First-principles data

| formula | symmetry | case | measured | theory | remark | result |
|---|---|---|---|---|---|---|
| orthorhombic Pb₄C₃Ge | #38 | - | - | PET-OMAD-S (machine-learned potential) | - | shear modulus (Hill average) 29.98 GPa; Young's modulus (Hill average) 78.48 GPa; Poisson's ratio (Hill average) 0.309; longitudinal speed of sound in a polycrystal 3.451 km/s; transverse speed of sound in a polycrystal 1.816 km/s; elastic Debye temperature 217.7 K |
| MgCoGeO4 | Imma | - | - | DFT-PBEsol | - | shear modulus (Hill average) 73.69 GPa; Young's modulus (Hill average) 192.9 GPa; largest spin moment on one atom 2.306 μB |
| B2 YAu | #221 | constrained to the YZn lattice | - | PET-OMAD-S (machine-learned potential) | - | shear modulus (Hill average) 36.34 GPa; Young's modulus (Hill average) 97.03 GPa; elastic constant C11 137.5 GPa; elastic constant C12 78.39 GPa; elastic constant C44 41.70 GPa; Poisson's ratio (Hill average) 0.335 |
| cubic MnNi₂O₄ | #227 | - | - | SevenNet-l3i5 (machine-learned potential) | not the ground state | shear modulus (Hill average) 43.23 GPa; Young's modulus (Hill average) 118.3 GPa; elastic constant C11 194.0 GPa; elastic constant C12 127.2 GPa; elastic constant C44 51.38 GPa; Poisson's ratio (Hill average) 0.368 |
| zincblende Si₀.₅Ge₀.₅ | #216 | - | - | GFN1-xTB (tight binding) | - | shear modulus (Hill average) 39.16 GPa; Young's modulus (Hill average) 100.3 GPa; energy relative to the R3 structure 1.12 meV/atom |
| rhombohedral FeIr₃Sn₄ | #146 | - | - | PET-OMat-S (machine-learned potential) | not the ground state | shear modulus (Hill average) 46.61 GPa; Young's modulus (Hill average) 127.0 GPa; elastic constant C11 221.2 GPa; elastic constant C12 118.9 GPa; elastic constant C13 127.9 GPa; elastic constant C33 192.3 GPa |
| tetragonal MnFeNi₆ | #123 | - | - | MACE-MPA-0 (machine-learned potential) | - | shear modulus (Hill average) 99.37 GPa; Young's modulus (Hill average) 255.2 GPa; elastic constant C11 289.1 GPa; elastic constant C12 151.0 GPa; elastic constant C13 153.2 GPa; elastic constant C33 282.4 GPa |
| hexagonal BN | #187 | - | BN (cubic, F-43m): shear modulus 409 GPa (isotropic average); BN (α, P63/mmc): Young's modulus 84.83 GPa (ceramic, 298 K, hot-pressed, parallel to pressing direction) | GFN1-xTB (tight binding) | - | shear modulus (Hill average) 78.57 GPa; Young's modulus (Hill average) 195.0 GPa; elastic constant C11 836.7 GPa; elastic constant C12 238.6 GPa; elastic constant C13 0.99 GPa; elastic constant C33 10.42 GPa |